Simulation summary

When a surface Ru atom (bonded to 9 Ru, and to N of the adsorbate; 0.9 Å below the adsorbate-free surface's top heavy atom) beside intact adsorbed NO on 0.25 ML O(hcp)/Ru(0001)-(2×2) (coverage 0.99 × 10¹⁴ cm⁻²) is calculated with RPBE ΔSCF on r²SCAN+rVV10 geometries, the Ru 3d5/2 core-level binding energy relative to EF (calibrated against one experimental peak) is 280.35 eV and the Ru 3d5/2 CLS relative to the substrate component is 0.36 eV.
We ran r²SCAN+rVV10 on the reaction Ta-O + NH3 → Ta-NH2 + H-O of one molecule with one Ta-O bond in Ta₂O₅ glass (transition state for attack on a representative 2.02 Å Ta–O bond, attacked Ta coordinated by 6 O, leaving O by 2 Ta at 167° to that bond) (remark: a learned potential made the glass; other bonds change too; the attacked bond doesn't fully break; a higher saddle may lie on the way) and found that its d(Ta–O) between the attacked and leaving atoms is 2.18 angstrom, its Ta–N_mol distance at the attacked Ta is 2.55 angstrom, its distance between the attacking molecule's nitrogen and the transferring hydrogen is 1.80 angstrom and its distance between the leaving O and the transferred H is 1.00 angstrom.